| crystal | case | theory | remark | quadrupole coupling C_Q of ¹⁷O [MHz] |
|---|---|---|---|---|
| amorphous phase of InGaZnO4 (270 K/ps quench) | O atom (bonded to 2 In and 2 Zn at 1.92 to 2.21 Å), defect-free, quenched sample 3 | HSE06 on r2SCAN geometries | such values missed their lab check; a learned potential made the glass | 3.83 |